Simulation summary

- Na2TiGeO5 (space group P4/nmm): r2SCAN m*_DOS (electrons) 7.3 m_0, CB effective density of states at 300 K 5e+20 cm⁻³, splitting between the lowest and second-lowest conduction bands 0.00 eV, hole mass 2.8 m_0, density-of-states mass m_d* for holes 4.8 m_0, N_v at 300 K 2.6e+20 cm⁻³
- K3Tm3NpS8 (space group R-3m, no. 166): r2SCAN+rVV10 m*_DOS (electrons) 7.5 m_0, CB effective density of states at 300 K 5.2e+20 cm⁻³, energy separation to the next conduction band of the same spin 0.04 eV, hole mass 9.3 m_0, density-of-states mass m_d* for holes 6.7 m_0, N_v at 300 K 4.4e+20 cm⁻³